Within r2SCAN meta-GGA, Mo$_{2}$P$_{3}$ (C2/m, #12) is found to have a calculated density of 6.093 g/cm³, an average nearest-neighbor distance of 2.378 angstrom, a length of lattice vector a of 12.78 angstrom, a b of 3.181 angstrom, a lattice constant c of 9.296 angstrom and a conventional-cell β of 124.8 °.
Within HSE06 hybrid DFT, CaAu$_{2}$SiSe$_{4}$ (I222, #23) is found to have a calculated density of 5.820 g/cm³, an average nearest-neighbor distance of 2.412 angstrom, a length of lattice vector a of 6.496 angstrom, a b of 7.150 angstrom, a lattice constant c of 9.559 angstrom and a mean distance d$_{avg}$ of the 8 nearest atoms from the Ca site of 3.309 angstrom.
Within DFT (PBEsol), ordered Mg$_{0.5}$Hg$_{0.5}$SiAs$_{2}$ (Fmm2, #42) is found to have a calculated density of 5.106 g/cm³ and an average nearest-neighbor distance of 2.446 angstrom.
Within r²SCAN+D3(BJ), ZrTe$_{2}$ (P6$_{3}$mc, #186) is found to have a calculated density of 6.090 g/cm³, an average nearest-neighbor distance of 2.902 angstrom, a length of lattice vector a of 3.984 angstrom, a lattice constant c of 13.74 angstrom and a mean distance d$_{avg}$ of the 3 nearest atoms from the Te site of 2.903 angstrom. Experimentally, ZrTe2 (P-3m1) has a density of 6.38 g/cm³.